Calculated properties

a free-standing (0001) film of 6 cation layers cut from wurtzite (P63mc) ZnO, 2×2 cell, with 2 × (OH⁻ added on the positive face and H⁺ added on the negative face) per 36 Å² cell
functional: one-shot HSE06 on r2SCAN+rVV10 orbitals and geometries
remark: not checked against measurements; sensitive to the arrangement of H; the k-mesh can miss a band edge
ionisation energy (polarization's positive face): 5.31 eV
ionisation energy (polarization's negative face): 5.84 eV
electron affinity (polarization's positive face): 2.62 eV
electron affinity (polarization's negative face): 3.15 eV
computed band gap (counting any surface states): 2.69 eV

free-standing ZrO2 slab (parent phase: monoclinic P21/c, orientation: (001), cation layers: 6), 2×1, bare, 1 Si for Zr per cell (54 Å²), dopants in the cation layer just beneath the outermost one
functional: one-shot HSE06 on r2SCAN+rVV10 orbitals and geometries
remark: not checked against measurements; the k-mesh can miss a band edge
ionisation energy (face near the dopants): 8.61 eV
ionisation energy (far face): 8.86 eV
electron affinity (face near the dopants): 3.26 eV
electron affinity (far face): 3.51 eV
computed band gap (counting any surface states): 5.34 eV

a free-standing (-111) film of 6 cation layers cut from monoclinic (P21/c) ZrO2, with 2 H2O taken up on each face, doped with 1 Al for Zr and 1 interstitial H per 44 Å² cell, dopants in the outermost cation layer
functional: r2SCAN+rVV10
remark: not checked against measurements; sensitive to the arrangement of H; the k-mesh can miss a band edge
ionisation energy (face near the dopants): 6.15 eV
ionisation energy (far face): 6.59 eV
electron affinity (face near the dopants): 1.94 eV
electron affinity (far face): 2.38 eV
computed band gap (counting any surface states): 4.21 eV

freestanding (111)-oriented HfO2 thin film 6 cation layers thick, cut from the ferroelectric orthorhombic Pca2_1 phase, polar axis c, with 1 × (OH⁻ added on the positive face and H⁺ added on the negative face), doped with 1 Si for Hf per 45 Å² cell, dopants in the middle layers
functional: r2SCAN+rVV10
remark: not checked against measurements; sensitive to the arrangement of H; the k-mesh can miss a band edge
ionisation energy (polarization's positive face): 6.53 eV
ionisation energy (polarization's negative face): 5.63 eV
electron affinity (polarization's positive face): 2.40 eV
electron affinity (polarization's negative face): 1.50 eV
computed band gap (counting any surface states): 4.13 eV

free-standing Hf0.5Zr0.5O2 slab (parent phase: monoclinic P21/c, orientation: (-111), cation layers: 6), alternating Hf/Zr cation planes, unpassivated, 2 Dy_Hf + 1 V_O per 44 Å² surface cell, dopants in the subsurface (second) cation layer
functional: r2SCAN+rVV10
remark: not checked against measurements; includes a move of the O vacancy to the surface; the k-mesh can miss a band edge; 4f levels left out
ionisation energy (face near the dopants): 6.41 eV
ionisation energy (far face): 6.81 eV
electron affinity (face near the dopants): 2.35 eV
electron affinity (far face): 2.75 eV
computed band gap (counting any surface states): 4.07 eV

free-standing Hf0.5Zr0.5O2 slab (parent phase: monoclinic P21/c, orientation: (001), cation layers: 6), Hf and Zr in alternate planes, 2×1 cell, bare, doped with 1 Si for Hf per 53 Å² cell, dopants in the outermost cation layer at the face with the lower vacuum level before doping
functional: one-shot HSE06 on r2SCAN+rVV10 orbitals and geometries
remark: not checked against measurements; includes a lasting rearrangement of the host; the k-mesh can miss a band edge
ionisation energy (face with the higher vacuum level before doping): 8.21 eV
ionisation energy (face with the lower vacuum level before doping): 8.52 eV
electron affinity (face with the higher vacuum level before doping): 3.22 eV
electron affinity (face with the lower vacuum level before doping): 3.53 eV
computed band gap (counting any surface states): 4.99 eV

unsupported (101) nanosheet comprising 6 cationic layers of t-ZrO2 (P42/nmc), (hkl) on the 3.6 × 3.6 × 5.2 Å cell, no adsorbates, 1 Hf replacing Zr per 45 Å² in-plane cell, dopants in the mid-film layers
functional: r2SCAN+rVV10
remark: not checked against measurements; the k-mesh can miss a band edge
ionisation energy (mean of both faces): 7.14 eV
electron affinity (mean of both faces): 2.91 eV
computed band gap (counting any surface states): 4.23 eV

freestanding (111)-oriented ZrO2 thin film 6 cation layers thick, cut from the ferroelectric orthorhombic Pca2_1 phase, polar axis c, with 1 × (OH⁻ added on the positive face and H⁺ added on the negative face), doped with 2 N for O and 1 O vacancy per 46 Å² cell, dopants in the outermost cation layer at the polarization's positive face
functional: one-shot HSE06 on r2SCAN+rVV10 orbitals and geometries
remark: not checked against measurements; includes a lasting rearrangement of the host; sensitive to the arrangement of H; the k-mesh can miss a band edge
ionisation energy (polarization's positive face): 6.63 eV
ionisation energy (polarization's negative face): 6.42 eV
electron affinity (polarization's positive face): 1.83 eV
electron affinity (polarization's negative face): 1.63 eV
computed band gap (counting any surface states): 4.80 eV